monoclinic Mg4IrGe (space group C2/c)
functional: r2SCAN
bare intraband plasma frequency ħω_p: 3.05 eV
unscreened plasma energy (minimum over polarisation directions): 2.75 eV
lowest plasmon energy: 12.86 eV
plasmonic quality factor −ε_1/ε_2 at 633 nm: 0.03
solar absorptance at zero transmittance: 44 %
T_vis of a 10 nm film: 24 %

Nb2Pd8Ge (space group Immm)
functional: r2SCAN
bare intraband plasma frequency ħω_p: 3.24 eV
unscreened plasma energy (minimum over polarisation directions): 1.63 eV
lowest plasmon energy: 9.67 eV
solar absorptance at zero transmittance: 42 %
T_vis of a 10 nm film: 13 %
hyperbolic bandwidth: 0.00 eV

La6SbAs3S2 (space group C2/m)
functional: r²SCAN+rVV10
bare intraband plasma frequency ħω_p: 3.47 eV
unscreened plasma energy (minimum over polarisation directions): 3.38 eV
lowest plasmon energy: 1.14 eV
width Δ(ħω) of the transparency band above the plasmon: 0.12 eV
solar absorptance at zero transmittance: 66 %
T_vis of a 10 nm film: 53 %

Sr4Pt3Ge (space group Pmm2)
functional: r2SCAN
bare intraband plasma frequency ħω_p: 2.84 eV
unscreened plasma energy (minimum over polarisation directions): 1.38 eV
lowest plasmon energy: 7.24 eV
solar absorptance at zero transmittance: 55 %
T_vis of a 10 nm film: 40 %
hyperbolic bandwidth: 0.11 eV

orthorhombic Hf4Zn3In (space group Pmmm)
functional: r2SCAN
bare intraband plasma frequency ħω_p: 3.73 eV
unscreened plasma energy (minimum over polarisation directions): 3.18 eV
lowest plasmon energy: 14.69 eV
plasmonic quality factor −ε_1/ε_2 at 633 nm: 0.01
solar absorptance at zero transmittance: 43 %
T_vis of a 10 nm film: 28 %

orthorhombic ZrPd5Au2 (space group Pbam)
functional: r2SCAN
bare intraband plasma frequency ħω_p: 3.79 eV
unscreened plasma energy (minimum over polarisation directions): 3.08 eV
plasmonic quality factor −ε_1/ε_2 at 633 nm: 0.10
solar absorptance at zero transmittance: 39 %
T_vis of a 10 nm film: 20 %
hyperbolic bandwidth: 0.00 eV

orthorhombic ScRh2Sn2 (space group Pmmn)
functional: r2SCAN
bare intraband plasma frequency ħω_p: 3.83 eV
unscreened plasma energy (minimum over polarisation directions): 2.61 eV
lowest plasmon energy: 14.11 eV
solar absorptance at zero transmittance: 48 %
T_vis of a 10 nm film: 31 %
hyperbolic bandwidth: 0.00 eV

CuCoCr4S8 (space group F-43m)
functional: r2SCAN
bare intraband plasma frequency ħω_p: 1.58 eV
lowest plasmon energy: 0.76 eV
width Δ(ħω) of the transparency band above the plasmon: 0.00 eV
solar absorptance at zero transmittance: 69 %
T_vis of a 10 nm film: 55 %
absorptive part ε_2 of the interband dielectric function averaged from 800 to 2500 nm: 7.6

hexagonal FeNb3S6 (space group P6322)
functional: r2SCAN
bare intraband plasma frequency ħω_p: 1.48 eV
lowest plasmon energy: 21.75 eV
solar absorptance at zero transmittance: 66 %
T_vis of a 10 nm film: 40 %
absorptive part ε_2 of the interband dielectric function averaged from 800 to 2500 nm: 6.2

hexagonal Hf3NiBe2Al3 (space group P-62m)
functional: r2SCAN
bare intraband plasma frequency ħω_p: 3.15 eV
unscreened plasma energy (minimum over polarisation directions): 3.06 eV
lowest plasmon energy: 16.81 eV
solar absorptance at zero transmittance: 45 %
T_vis of a 10 nm film: 18 %
hyperbolic bandwidth: 0.00 eV

tetragonal Cu3GaS4 (space group I-42m)
functional: r2SCAN
bare intraband plasma frequency ħω_p: 3.62 eV
lowest plasmon energy: 1.95 eV
width Δ(ħω) of the transparency band above the plasmon: 0.43 eV
solar absorptance at zero transmittance: 51 %
T_vis of a 10 nm film: 91 %
hyperbolic bandwidth: 0.00 eV

rhombohedral La2RhAg (space group R3m)
functional: r2SCAN
bare intraband plasma frequency ħω_p: 2.56 eV
unscreened plasma energy (minimum over polarisation directions): 2.34 eV
lowest plasmon energy: 10.57 eV
solar absorptance at zero transmittance: 46 %
T_vis of a 10 nm film: 28 %
hyperbolic bandwidth: 0.00 eV